Calculated properties

When PtTe2 on GeS is calculated with r2SCAN+rVV10 with HSE06 band edges (remark: this method failed a lab check: barrier for holes), the E_v(GeS) - E_v(PtTe₂) is -0.933 eV. We ran r2SCAN+rVV10 with HSE06 band edges on ScOBr on WSTe (remark: this method failed a lab check: barrier for holes) and found that its E_v(WSTe) - E_v(ScOBr) is 3.52 eV. When WSe₂/PtSTe bilayer is calculated with r2SCAN+rVV10 with HSE06 band edges (remark: this method failed a lab check: barrier for holes), the E_v(PtSTe) - E_v(WSe₂) is 0.252 eV. We ran r2SCAN+rVV10 with HSE06 band edges on Mo₀.₇₅W₀.₂₅Se₂/WSeS bilayer (remark: this method failed a lab check: barrier for holes) and found that its E_v(WSeS) - E_v(Mo₀.₇₅W₀.₂₅Se₂) is -0.357 eV. We ran r2SCAN+rVV10 with HSE06 band edges on PtTeSe/Mo₀.₂₅W₀.₇₅Se₂ bilayer (remark: this method failed a lab check: barrier for holes) and found that its E_v(Mo₀.₂₅W₀.₇₅Se₂) - E_v(PtTeSe) is 0.259 eV. When CaI₂/CdI₂ bilayer is calculated with r2SCAN+rVV10 with HSE06 band edges (remark: this method failed a lab check: barrier for holes), the E_v(CdI₂) - E_v(CaI₂) is 0.424 eV. We ran r2SCAN+rVV10 with HSE06 band edges on HfSeS/HfSe₂ bilayer (remark: this method failed a lab check: barrier for holes) and found that its E_v(HfSe₂) - E_v(HfSeS) is 0.259 eV. We ran r2SCAN+rVV10 with HSE06 band edges on Bi₂Te₃/WS₂ bilayer (remark: this method failed a lab check: barrier for holes) and found that its E_v(WS₂) - E_v(Bi₂Te₃) is -0.209 eV. When PbBi₂Te₄/Bi₂Se₃ bilayer is calculated with r2SCAN+rVV10 with HSE06 band edges (remark: this method failed a lab check: barrier for holes), the E_v(Bi₂Se₃) - E_v(PbBi₂Te₄) is -0.690 eV. When GaSe/HfSe₂ bilayer is calculated with r2SCAN+rVV10 with HSE06 band edges (remark: this method failed a lab check: barrier for holes), the E_v(HfSe₂) - E_v(GaSe) is 0.480 eV. When PtSSe/Mo₀.₂₅W₀.₇₅Te₂ bilayer is calculated with r2SCAN+rVV10 with HSE06 band edges (remark: this method failed a lab check: barrier for holes), the E_v(Mo₀.₂₅W₀.₇₅Te₂) - E_v(PtSSe) is 1.15 eV. We ran r2SCAN+rVV10 with HSE06 band edges on SiH/MoSe₂ bilayer (remark: this method failed a lab check: barrier for holes) and found that its E_v(MoSe₂) - E_v(SiH) is -0.0601 eV.